First-principles data

Experimentally, Ca (Fm-3m) has a bulk modulus of 16.8 GPa (compressibility).
Task: estimate the MACE-MPA-0 (machine-learned potential) result for α-calcium.
Answer: compression modulus 16 GPa